Calculated properties

crystal  symmetry  case  method  remark  substitution energy [eV]
TaFeSi  Pnma  Ti substituting for Ta, 1 in 8  r2SCAN meta-GGA  -  -0.3
HfPd$_{6}$Al  P4/mmm  substitutional nickel impurity at the palladium site (NiPd) (next to 4 Hf and 8 Pd), 1 in every 24 substituted  SevenNet-0 (machine-learned potential)  -  0.4
CoCu$_{3}$Al$_{6}$  P3m1  substitutional silicon impurity at the aluminum site (SiAl) (site 6 of 6), 1 in every 18 substituted  HSE06 hybrid DFT  doubtful: it includes the strain energy of another functional's geometry  1.0
W$_{3}$Mo$_{3}$Pt$_{2}$  P4mm  substitutional gallium impurity at the platinum site (GaPt) (next to 4 Mo and 8 W), 1 in every 8 substituted  HSE06 hybrid DFT  doubtful: it includes the strain energy of another functional's geometry  0.3
YSc4In3N8  Pm  O substituting for N (site 5 of 8), 1 in 16  GAM  doubtful: it includes the strain energy of another functional's geometry  -2.7
HfTiSe$_{3}$Te  P2$_{1}$/m  substitutional antimony impurity at the titanium site (SbTi), 1 in every 4 substituted  rVV10  -  2.6
GaGeO$_{3}$  P$\bar{3}$1m  substitutional silicon impurity at the gallium site (SiGa), 1 in every 6 substituted  PET-MAD-S 1.6 (machine-learned potential)  -  -1.6
LaCr$_{2}$Si$_{2}$C  P4/mmm  substitutional antimony impurity at the chromium site (SbCr), 1 in every 8 substituted  DFT (PBEsol)  -  4.2
Ta$_{3}$Sn  Pm$\bar{3}$n  substitutional antimony impurity at the tin site (SbSn), 1 in every 16 substituted  r2SCAN+SOC  doubtful: it includes the strain energy of another functional's geometry  -0.3
Y$_{2}$S$_{2}$Se  Immm  substitutional phosphorus impurity at the sulfur site (PS), 1 in every 14 substituted  r2SCAN meta-GGA  -  3.4
Zr3Pd2Zn  P4mm  In substituting for Pd (13-fold site), 1 in 8  DFT (PBEsol)  -  1.4
Na$_{3}$TaS$_{4}$ (sodium tetrathiotantalate)  I$\bar{4}$2m  substitutional ruthenium impurity at the tantalum site (RuTa), 1 in every 5 substituted  r2SCAN+rVV10  doubtful: it includes the strain energy of another functional's geometry  4.6